Calculated properties

Within HSE06 hybrid DFT, trigonal Cs2LiRhBr6 (cesium lithium rhodium bromide) in P-3m1 is found to have a D_calc of 4.294 g/cm^3, an average nearest-neighbor distance of 2.776 Å, a lattice parameter a of 7.655 Å, a lattice parameter c of 6.516 Å and a mean bond length at the Cs site for 9-fold coordination of 3.818 Å. rhombohedral Mo4Pt intermetallic in R-3m was studied in r2SCAN meta-GGA, where its D_calc equals 12.31 g/cm^3, its average nearest-neighbor distance equals 2.598 Å, its lattice parameter a equals 4.470 Å, its lattice parameter c equals 13.54 Å and its ⟨dNN⟩ (Mo site, 14-fold coordination) equals 2.912 Å. orthorhombic TiMo2Ru intermetallic in Immm was studied in r2SCAN meta-GGA, where its D_calc equals 9.383 g/cm^3, its average nearest-neighbor distance equals 2.661 Å, its lattice parameter a equals 3.109 Å, its cell length b equals 4.320 Å, its lattice parameter c equals 8.981 Å and its ⟨dNN⟩ (Mo site, 14-fold coordination) equals 2.875 Å. Within DFT (PBEsol), monoclinic GdSnO (gadolinium tin oxide) in C2/m is found to have a D_calc of 7.846 g/cm^3, an average nearest-neighbor distance of 2.432 Å, a lattice parameter a of 6.856 Å, a cell length b of 3.967 Å, a lattice parameter c of 9.369 Å and a lattice parameter β (conventional cell) of 104.1 deg. Within r2SCAN meta-GGA, cubic K2TiRuF6 (potassium titanium ruthenium fluoride) in Fm-3m (remark: doubtful) is found to have a D_calc of 3.601 g/cm^3, an average nearest-neighbor distance of 2.207 Å, a lattice parameter a of 8.569 Å and a ⟨dNN⟩ (F site, 2-fold coordination) of 2.142 Å. Within r2SCAN meta-GGA, rhombohedral In3Ga2AsBi4 in R3m is found to have a D_calc of 6.843 g/cm^3, an average nearest-neighbor distance of 2.735 Å, a lattice parameter a of 4.575 Å, a lattice parameter c of 56.01 Å and a ⟨dNN⟩ (Bi site, 4-fold coordination) of 2.836 Å. tetragonal Mo2Ga intermetallic in I4/mmm was studied in r2SCAN meta-GGA, where its D_calc equals 9.480 g/cm^3, its average nearest-neighbor distance equals 2.687 Å, its lattice parameter a equals 3.250 Å, its lattice parameter c equals 8.678 Å and its ⟨dNN⟩ (Ga site, 14-fold coordination) equals 2.903 Å. Hf4N in Pm-3m (-1.5% uniaxial strain along [001]) was studied in r2SCAN meta-GGA, where its D_calc equals 13.35 g/cm^3, its average nearest-neighbor distance equals 2.423 Å, its minimum first-shell distance around N equals 2.216 Å, its d_max from N to its first coordination shell equals 2.260 Å and its average transverse strain equals 0.480 %. rhombohedral KPt2Se3 (potassium platinum selenide) in R-3m was studied in r2SCAN meta-GGA, where its D_calc equals 7.164 g/cm^3, its average nearest-neighbor distance equals 2.613 Å, its lattice parameter a equals 7.421 Å, its lattice parameter c equals 19.42 Å and its ⟨dNN⟩ (K site, 6-fold coordination) equals 3.395 Å. Within r2SCAN meta-GGA, CdSe in R3m is found to have a D_calc of 5.507 g/cm^3, an average nearest-neighbor distance of 2.656 Å, a lattice parameter a of 4.339 Å, a lattice parameter c of 42.48 Å and a ⟨dNN⟩ (Se site, 4-fold coordination) of 2.656 Å. Measurements on CdSe (P63mc) find a density of 5.66 g/cm³. tetragonal ZrNb2W3 intermetallic in P4/mmm was studied in r2SCAN meta-GGA, where its D_calc equals 13.13 g/cm^3, its average nearest-neighbor distance equals 2.800 Å, its lattice parameter a equals 3.247 Å, its lattice parameter c equals 9.939 Å and its ⟨dNN⟩ (Zr site, 8-fold coordination) equals 2.916 Å. Within r2SCAN meta-GGA, tetragonal IrAu2 intermetallic in I4/mmm is found to have a D_calc of 19.77 g/cm^3, an average nearest-neighbor distance of 2.793 Å, a lattice parameter a of 2.793 Å, a lattice parameter c of 12.62 Å and a ⟨dNN⟩ (Au site, 12-fold coordination) of 2.868 Å. Within r2SCAN meta-GGA, tetragonal CuAsN2 in I-42d is found to have a D_calc of 6.201 g/cm^3, an average nearest-neighbor distance of 1.883 Å, a lattice parameter a of 4.604 Å, a lattice parameter c of 8.413 Å and a ⟨dNN⟩ (As site, 4-fold coordination) of 1.820 Å. Within r2SCAN+D3(BJ), triclinic TiBrCl2 in P1 is found to have a D_calc of 3.306 g/cm^3, an average nearest-neighbor distance of 2.429 Å, a lattice parameter a of 6.140 Å, a cell length b of 6.146 Å, a lattice parameter c of 6.412 Å and a mean bond length at the Ti site for 6-fold coordination of 2.472 Å. Within r2SCAN meta-GGA, orthorhombic In2SMoO8 in Cmmm is found to have a D_calc of 6.112 g/cm^3, an average nearest-neighbor distance of 1.824 Å, a lattice parameter a of 6.496 Å, a cell length b of 6.679 Å, a lattice parameter c of 6.081 Å and a ⟨dNN⟩ (S site, 6-fold coordination) of 1.729 Å. Within r2SCAN meta-GGA, L12 PtNi3 in Pm-3m (+2% isotropic strain within the (110) plane) is found to have a D_calc of 12.64 g/cm^3, an average nearest-neighbor distance of 2.525 Å, a minimum first-shell distance around Pt of 2.525 Å, a d_max from Pt to its first coordination shell of 2.613 Å and a strain along the (110) plane normal of -1.421 %. Within r2SCAN meta-GGA, trigonal Mg2Sn4Se5Te in P3m1 is found to have a D_calc of 5.521 g/cm^3, an average nearest-neighbor distance of 2.898 Å, a lattice parameter a of 4.189 Å, a lattice parameter c of 20.70 Å and a ⟨dNN⟩ (Mg site, 6-fold coordination) of 2.862 Å. Within r2SCAN meta-GGA, tetragonal Tl2ZnF4 (thallium zinc fluoride) in I4/mmm is found to have a D_calc of 7.807 g/cm^3, an average nearest-neighbor distance of 2.268 Å, a lattice parameter a of 4.101 Å, a lattice parameter c of 13.91 Å and a ⟨dNN⟩ (Tl site, 9-fold coordination) of 2.905 Å. Experiment gives it a = 4.105, c = 14.1 Å (K2NiF4 type). monoclinic Ag2Cd2I3Cl3 in Cm was studied in DFT (PBEsol), where its D_calc equals 5.285 g/cm^3, its average nearest-neighbor distance equals 2.659 Å, its lattice parameter a equals 17.55 Å, its cell length b equals 4.187 Å, its lattice parameter c equals 8.042 Å and its lattice parameter β (conventional cell) equals 99.51 deg. Within HSE06 hybrid DFT, rhombohedral PbZn3Se4 (lead zinc selenide) in R3m is found to have a D_calc of 5.639 g/cm^3, an average nearest-neighbor distance of 2.526 Å, a lattice parameter a of 4.085 Å, a lattice parameter c of 43.98 Å and a ⟨dNN⟩ (Pb site, 4-fold coordination) of 2.942 Å. Within r2SCAN meta-GGA, monoclinic Rb2CaThTe4 (rubidium calcium thorium telluride) in P2/m is found to have a D_calc of 4.984 g/cm^3, an average nearest-neighbor distance of 3.283 Å, a lattice parameter a of 8.011 Å, a cell length b of 4.674 Å, a lattice parameter c of 8.897 Å and a lattice parameter β (conventional cell) of 107.6 deg. Within r2SCAN meta-GGA, Hg2Sn4Se5Te in P3m1 is found to have a D_calc of 7.241 g/cm^3, an average nearest-neighbor distance of 2.972 Å, a lattice parameter a of 4.263 Å, a lattice parameter c of 20.37 Å and a ⟨dNN⟩ (Hg site, 6-fold coordination) of 2.972 Å. monoclinic Ba4Mg2BiAsSb2 in Pm was studied in r2SCAN meta-GGA, where its D_calc equals 5.027 g/cm^3, its average nearest-neighbor distance equals 3.058 Å, its lattice parameter a equals 8.846 Å, its cell length b equals 4.897 Å, its lattice parameter c equals 8.956 Å and its lattice parameter β (conventional cell) equals 106.6 deg. Within DFT (PBEsol), Ba2SnS3 in P-3m1 is found to have a D_calc of 4.647 g/cm^3, an average nearest-neighbor distance of 3.054 Å, a lattice parameter a of 4.364 Å, a lattice parameter c of 10.61 Å and a ⟨dNN⟩ (Ba site, 6-fold coordination) of 3.126 Å.